First-principles data

Within r2SCAN molecular dynamics, the recoil ejection of O from the surface of bare MgO(100) slab (O recoil of 13.41 eV, one trajectory, polar 50° from the outward normal, azimuth random among open directions, O outermost with 5 bonds to surface Mg atoms, 1.41 nm² cell, 0 K) is found to have an O rise (t = 6.56 fs) of 0.53 Å, an O rise (t = 13.24 fs) of 1.05 Å, an O rise (t = 19.88 fs) of 1.56 Å, an O rise (t = 26.22 fs) of 2.01 Å, an O rise (t = 34.51 fs) of 2.52 Å and an O rise (t = 43.84 fs) of 3.02 Å.
Within r2SCAN molecular dynamics, the recoil ejection of O from the surface of rearranged form of fluorinated β-Ga2O3(010), with terminal F and bridging F (kick along the outward normal to the O atom, which has 4 O-Ga bonds to the surface and lies 3.01 Å below the highest atom, 1.37 nm² cell at 0 K, one trajectory after a recoil of 11.9 eV) is found to have an O rise (t = 62.15 fs) of 3.59 Å, an O rise (t = 74.59 fs) of 4.03 Å and an O rise (t = 89.99 fs) of 4.55 Å.